DFT results

Formula & Space group & Functional & ρ$_{calc}$ [g/cm3] & Decomposition energy (negative if stable) [meV/atom] & Cohesive energy E$_{c}$ [eV per atom] & experiment \\
\hline
Kurrol's salt (NaPO$_{3}$) & #14 & DFT (r2SCAN) & 2.64 & 7 & 5.00 & density = 2.5 g/cm³ (Kurrol's salt, monoclinic, single crystal, pycnometry or flotation) \\
MgAl2SnN4 & I-4 & DFT (r2SCAN) & 4.38 & 38 & 4.94 & - \\
Si$_{2}$O$_{3}$Se & #46 & DFT (r2SCAN) & 2.67 & 57 & 5.74 & - \\
SnAg$_{2}$F$_{6}$ & #162 & r²SCAN+rVV10 & 5.52 & -36 & 3.73 & - \\